DFT results

formula	system	functional	remark	CBM weight on layer 1 from the bottom [%]	CBM weight on layer 2 from the bottom [%]	CBM weight on layer 3 from the bottom [%]	CBM weight on layer 4 from the bottom [%]
4-layer-thick WS2 nanosheet with an AbA BcB CaC AcA stacking pattern	stacking listed bottom to top, anions in uppercase	r²SCAN+rVV10	not checked against measurements	100	0.00	0.00	0.00
4-layer stack of BN in Ab Bc Ca Bc stacking	stacking listed bottom to top, anions in uppercase	HSE06 on r²SCAN+rVV10 geometries	not checked against measurements	10	29	52	10
4-layer WSe2 with AbA BcB AbA BaB stacking	stacking listed bottom to top, anions in uppercase	rev-vdW-DF2 with spin-orbit coupling	not checked against measurements	16	30	43	11